Calculated properties

[HSEsol] InAl2N3 [Imm2], +0.5% biaxial strain in the (010) plane: theoretical Eg = 2.9 eV
[HSE06+D3(BJ)] trigonal ordered Hf0.5Ti0.5S0.25Se1.75 [No. 156], biaxially strained by +2% in the (0001) plane, cell otherwise fixed: theoretical Eg = 0.4 eV
[GW (G0W0 from PBEsol)] LiSc2TaO6 [R3], +2.25% biaxial strain in the (0001) plane: theoretical Eg = 6.1 eV
[WC] wurtzite aluminum antimonide [No. 186]: theoretical Eg = 1.0 eV; vs observed: AlSb (F-43m): band gap 1.63 eV (300 K)
[HSE06] orthorhombic ZnThN2 [No. 59]: theoretical Eg = 1.4 eV
[N12] In5AlAs6 [P3m1]: theoretical Eg = 0.0 eV
[HISS] PbSn [Pmna]: theoretical Eg = 0.0 eV
[HISS] tetragonal CuMg2GaS4 [No. 82]: theoretical Eg = 3.7 eV
[PBEsol] monoclinic TaNbVN3 [No. 8]: theoretical Eg = 0.0 eV
[MN15-L] cubic KLiSeO4 [No. 216]: theoretical Eg = 2.6 eV
[HSE06] cubic HfGa7 [No. 225]: theoretical Eg = 0.0 eV
[r2SCAN+SOC] orthorhombic La2GaAl2Ge [No. 38]: theoretical Eg = 0.0 eV